H interstitial near the 4H-SiC(112̄0)/nitrided SiO₂ interface, 4.9 Å inside a-SiO₂ from interface 2, coordinated by 1 O (q = +1) or 1 Si (q = -1)
functional: r²SCAN
remark: one site in one model; a metastable level in HSE06; the same calculation in HSE06 missed its lab check
defect level (+1/0) above EV of 4H-SiC: 2.12 eV